Calculated properties

Q: What does HSE06-D3(BJ)//r²SCAN+rVV10 give for the reaction MoF6 → MoF5* + F* at a full inhibitor layer of trimethoxy(propyl)silane (bound by Si(nPr)(OMe)3 + H* → SiC5H13O2* + CH4O; 2.8 per nm²), less one molecule per cell, on amorphous SiO2 surface with an OH density of 4.1 nm⁻² (1.45 nm² cell) (remark: not checked against measurements; a product has no bond to the surface, and might desorb; one patch of a glass that a learned potential made; the slab has a lower form)?
A: The reaction energy with the products still adsorbed, referenced to the separated reactants is -1.30 eV.

Q: What does r²SCAN give for an In atom (bonded to 6 O; 2.78 Å from the defect) at interstitial H (charge +1; as a hydroxyl; nearest metals Zn at 2.2 Å, In at 2.6 Å, Ga at 2.7 Å, In at 2.8 Å and Ga at 2.9 Å) in amorphous InGaZnO4 (remark: not checked against measurements; a learned potential made the glass; without the cell's charged background, about 0.2 eV higher per unit of positive charge; with the core hole its sign may differ)?
A: The ΔE_B(In 1s, initial state) with respect to the pristine-film In average is -0.09 eV and the initial-state In 1s core-level shift (CLS) from the same atom's binding energy in the pristine structure is 0.12 eV.